{"compound": "NH3 adsorbed on Ir(211) precovered with 1.6 (MeCp) per nm²", "system": "1.82 nm² cell", "method": "rev-vdW-DF2", "Bader charge on the adsorbate (net) [e]": 0.19, "work function change upon adsorption, ΔΦ [eV]": -0.31, "highest harmonic wavenumber of the adsorbate [cm-1]": 3435}
{"compound": "SiH3 adsorbed on Mo(321) precovered with 6.3 Br per nm²", "system": "1.11 nm² cell", "method": "rev-vdW-DF2", "remark": "the layer rearranges into a higher form than its reference, and a lower one may exist", "Bader charge on the adsorbate (net) [e]": -0.49, "work function change upon adsorption, ΔΦ [eV]": 0.10, "highest harmonic wavenumber of the adsorbate [cm-1]": 2091}